Simulation summary

formula	symmetry	method	remark	largest atomic moment [μB]	magnetisation [T]	size of the spin polarisation at Fermi level [%]	lead of parallel spins over the best other order [meV per magnetic atom]
Mn₂NbS₆	C2/m, No. 12	r2SCAN+rVV10	the magnetic order is undecided	2.67	0.00	0.00	-1
La₂Te	R-3m, No. 166	r2SCAN+rVV10	-	0.20	0.00	0.00	-32